First-principles data

Crystal & Space group & Method & Remark & ΔE relative to the P312 configuration [meV per atom] \\
\hline
HfNbSnS6 & P-31c & SCAN+rVV10 & doubtful: it includes the strain energy of another functional's geometry & 0.898 \\
PtSe$_6$SnZr & #162 & r2SCAN+rVV10 & - & -60.30 \\
LaO$_6$SbSn & #163 & HSE12 & doubtful: it includes the strain energy of another functional's geometry & -0.336 \\
O$_6$SbYZr & #162 & rSCAN & doubtful: it includes the strain energy of another functional's geometry & 18.14 \\
FeO$_6$RuSr & #162 & revTPSS & not the ground state; doubtful: it includes the strain energy of another functional's geometry & -2.509 \\